r2SCAN meta-GGA run on amorphous indium gallium oxide (3:1 In:Ga) with one O replaced by F, charge: +1, species: fluoride, F neighbors: Ga 2.10 Å, In 2.23 Å, In 2.60 Å (remark: a learned potential made the glass) finished: highest harmonic wavenumber of the defect with the host atoms frozen = 298 cm⁻¹, QTAIM charge of that F atom = -0.80 e
r2SCAN meta-GGA run on Cl interstitial in amorphous In-Ga-Zn-O (In:Ga:Zn = 5:1:6), charge -1, as a chloride ion, with Cl bonded to Zn at 2.34 Å, Zn at 2.43 Å, Zn at 2.51 Å (remark: a learned potential made the glass) finished: highest harmonic wavenumber of the defect with the host atoms frozen = 265 cm⁻¹, QTAIM charge of that Cl atom = -0.68 e
r2SCAN meta-GGA run on O_i defect in amorphous In-Zn oxide, cation ratio In:Zn = 1:1, charge 0, as a peroxide ion, with O bonded to Zn at 1.99 Å, In at 2.13 Å, Zn at 2.46 Å, and O bonded to Zn at 1.94 Å, In at 2.42 Å (remark: a learned potential made the glass) finished: highest harmonic wavenumber of the defect with the host atoms frozen = 843 cm⁻¹, mean QTAIM charge of those O atoms = -0.71 e
r2SCAN meta-GGA run on O_i defect in amorphous In-Ga oxide, cation ratio In:Ga = 2:1, charge -2, as an oxide ion, with O bonded to Ga at 1.85 Å, In at 2.10 Å, In at 2.14 Å (remark: a learned potential made the glass) finished: highest harmonic wavenumber of the defect with the host atoms frozen = 679 cm⁻¹, QTAIM charge of that O atom = -1.31 e
r2SCAN meta-GGA run on N on O's site in amorphous InGaZnO4, charge -1, as a nitride ion, with N bonded to Ga at 1.89 Å, Zn at 1.90 Å, Ga at 1.91 Å, In at 2.20 Å (remark: a learned potential made the glass) finished: highest harmonic wavenumber of the defect with the host atoms frozen = 752 cm⁻¹, QTAIM charge of that N atom = -1.61 e
r2SCAN meta-GGA run on O_i defect in amorphous Ga-Zn oxide, cation ratio Ga:Zn = 5:1, charge -2, as an oxide ion, with O bonded to Ga at 1.84 Å, Ga at 1.87 Å, Ga at 1.93 Å (remark: a learned potential made the glass) finished: highest harmonic wavenumber of the defect with the host atoms frozen = 698 cm⁻¹, QTAIM charge of that O atom = -1.32 e